formula; symmetry; system; functional; remark; electron effective mass m* [m_0]
elpasolite cesium sodium yttrium chloride; -; at 1.5 GPa; DFT-r2SCAN; -; 1.26
tetragonal ZrOS; P4/nmm; -; DFT-PBE; -; 0.43
SnGeSi2O8; Pmmm, #47; -; RPBE; -; 0.26
Sr2ZrSnO6; P4/mmm; -; AM05; -; 0.32
Sc2Ge2S5; P-3m1, #164; -; DFT-r2SCAN; -; 0.43
MgSiO3; R3c; -; DFT-PBE; -; 0.43
B2NP; P3m1; -; TPSS; -; 0.41
YScIn2N4; R-3m; R-3m order with 33% unlike pairs; DFT (LDA); -; 0.36
lanthanum yttrium oxide; P-3m1, #164; +1.6% biaxial strain in the (0001) plane, other dimensions held; r2SCAN+D3(BJ); -; 1.01
orthorhombic germanium monosulfide; -; -1% biaxial strain in the (100) plane; DFT (LDA); -; 0.24
ordered Mg0.5Zn0.5O; P3m1, #156; +2% biaxial strain in the (0001) plane, other dimensions held; DFT (LDA); -; 0.27
AlB3N4; Imm2, #44; at 4.5 GPa; PBE+D3(BJ); doubtful; 0.75